{"formula": "amorphous oxide with a metal composition of In:Ga:Zn = 2:1:1", "case": "In atom (bonded to 6 O at 2.15 to 2.35 Å), melt-quench model no. 8, without defects", "xc": "r2SCAN with semicore states", "remark": "such values missed their lab check, which had only other elements; a learned potential made the glass", "nuclear quadrupole interaction constant C_Q(¹¹⁵In) [MHz]": -156}
{"formula": "amorphous InGaZnO4 (cooled at 3 K/ps)", "case": "O atom (bonded to 1 In and 3 Zn; 3.88 Å from the defect) at interstitial H (charge -1; as H on metal; nearest metals Ga at 1.8 Å, In at 1.9 Å, Ga at 2.6 Å, In at 2.8 Å and Zn at 3.5 Å)", "xc": "DFT-r2SCAN", "remark": "such values missed their lab check; a learned potential made the glass; usually not the lowest form at this charge; includes a lasting rearrangement of the glass", "¹⁷O quadrupole coupling C_Q (eQV_zz/h) [MHz]": 1.33, "ηQ": 0.50}
{"formula": "substitutional C on the Si site with added H near the HfO2/Si(001) interface", "case": "3.2 Å beneath the top (001) surface of Si in contact with HfO2, interface 1", "xc": "DFT-r2SCAN", "remark": "one site in one model; the passivant doesn't stay bonded at the defect; its depth differs with its charge; not checked against measurements", "ΔE_pass (molecular H2 reference, EF at Si midgap, negative if exothermic) [eV]": -0.41}
{"formula": "zinc-blende InP", "sg": "F-43m", "case": "P on In's site next to Sn on In's site, charge +1, atom: In with 4 P at 2.54 to 2.62 Å, 4.1 Å from the defect", "xc": "PBEsol ΔSCF on r2SCAN geometries", "remark": "such values missed their lab check, which had only other elements; one k-point can split like atoms by about 0.3 eV", "ΔEB(In 3d) relative to the perfect crystal [eV]": 0.34}
{"formula": "zinc-blende BAs", "case": "Mo_{B}, charge state q = 0, spin S = 1/2, defect density 1×10²⁰ cm⁻³", "xc": "HSE06 (partly with r2SCAN force constants) + T-matrix and Boltzmann transport", "remark": "the same calculation in r2SCAN missed its lab check; leaves out scattering by the defect's spin or reorientation; rough, as its electronic state depends on the k-points", "mean defect scattering rate of 1.5 THz phonons [ns⁻¹]": 1.1, "mean defect scattering rate of 2 THz phonons [ns⁻¹]": 5.8, "mean defect scattering rate of 3 THz phonons [ns⁻¹]": 280, "mean defect scattering rate of 4 THz phonons [ns⁻¹]": 94, "mean defect scattering rate of 6 THz phonons [ns⁻¹]": 80, "mean defect scattering rate of 8 THz phonons [ns⁻¹]": 46}
{"formula": "iridium(111) carrying a quarter monolayer of oxygen in fcc hollows, (2×2)", "case": "band of the C-H stretch of CH2 bonded to two C (the 3rd highest in wavenumber of 3 such; one mode per cell) at the reacting site after the step Ru(EtCp)2 → C14H17Ru* + H* (Ru(EtCp)2 dissociates at a C-H bond of an ethyl's CH3), 1.0 nm² surface cell", "xc": "DFT-PBEsol", "remark": "not checked against measurements; the product may have lower forms", "surface-normal component of the infrared intensity per cell [km/mol]": 9.8}
{"formula": "HfZrO4", "sg": "P21, no. 4", "case": "Sr_{Zr}, chemically ordered alloy", "xc": "DFT-HSE06", "closest strontium–oxygen distance, charge state +2 [Å]": 2.37, "distance of the Sr atom from the lattice site, charge +2 [Å]": 0.55, "closest strontium–oxygen distance, charge state 0 [Å]": 2.32, "distance of the Sr atom from the lattice site, charge 0 [Å]": 0.06, "closest strontium–oxygen distance, charge state -2 [Å]": 2.26, "distance of the Sr atom from the lattice site, charge -2 [Å]": 0.09}
{"formula": "Pt", "sg": "Fm-3m", "case": "open step along [11-2] on the (111) surface, unreconstructed, one layer high, from the vicinal (465) surface with terraces 13.8 Å wide", "xc": "DFT-PBEsol", "decrease in step formation energy per step period upon structural relaxation [meV]": 515, "broken-bond count per step-edge repeat length (terrace contribution subtracted, neighbour cut-off 3.32 Å)": 4, "repeat distance along the step [Å]": 4.80, "height of the surface step [Å]": 2.26}
{"formula": "alpha-quartz SiO2", "sg": "P3221", "case": "Hg on Si's site, charge -1, spin 1/2, about C2 symmetry, nucleus: O with 1 Si at 1.59 Å and 1 Hg at 1.98 Å, 1.98 Å from the atom with the most spin, mean of 2 alike", "xc": "DD-PBE0 on HSE06 geometries", "a_iso(¹⁷O) [MHz]": -19.5, "A_dip(¹⁷O) (A∥ = A_iso + 2A_dip) [MHz]": -23.3, "oxygen-17 quadrupole coupling constant (QCC) [MHz]": -6.55, "N↑ − N↓ in the atom's Voronoi cell [electrons]": 0.127}
{"formula": "interstitial H near the interface of HfO2 on GaAs(110)", "case": "0.2 Å into the GaAs from interface 2, the lower (110) face of GaAs against HfO2, bonded to 1 O at charge +1, bonded to 2 Hf at charge -1", "xc": "DFT-HSE06", "remark": "one site in one model; its depth differs with its charge; this method missed its lab check", "energy of the +1/-1 transition level relative to the valence-band edge of GaAs [eV]": 0.65, "trap level (+1/-1) below EC of GaAs [eV]": 0.60, "E(+1/-1) − EV, with EV of amorphous HfO2 [eV]": 3.75, "depth of the (+1/-1) defect level below the conduction band edge of amorphous HfO2 [eV]": 1.80}
{"formula": "the gas-phase abstraction Ni(EtCp)2 + F → Ni(cyclo[C(CHCH3)CHCHCHCH])(EtCp) + HF", "xc": "transition-state theory with Eckart tunneling on ωB97M-V//ωB97X-D3(BJ)", "remark": "not checked against measurements; in ωB97M-V at 300 °C it's limited by collisions, so only an upper bound; overstated, as the saddle lies below the reactants", "base-10 logarithm of the high-pressure-limit probability of reaction per collision at 100 °C": 0.0, "base-10 logarithm of the high-pressure-limit probability of reaction per collision at 200 °C": 0.0, "base-10 logarithm of the high-pressure-limit probability of reaction per collision at 300 °C": 0.0, "base-10 logarithm of the high-pressure-limit probability of reaction per collision at 400 °C": 0.0}
{"formula": "bixbyite In2O3", "sg": "Ia-3", "case": "Zr on In's site next to interstitial F, charge 0, on the In site with 6 O at 2.13 to 2.23 Å", "xc": "DFT-r2SCAN", "O Bader charge averaged over 2 atoms located 3.2 Å from the center of the defect [e]": -1.29, "O Bader charge averaged over 2 atoms located 3.4 Å from the center of the defect [e]": -1.27, "O Bader charge averaged over 2 atoms located 3.6 Å from the center of the defect [e]": -1.28, "Bader atomic charge at a single In site (distance to defect centre: 3.9 Å) [e]": 1.95, "Bader atomic charge at a single In site (distance to defect centre: 4.2 Å) [e]": 1.93, "Bader atomic charge at a single In site (distance to defect centre: 5.3 Å) [e]": 1.94}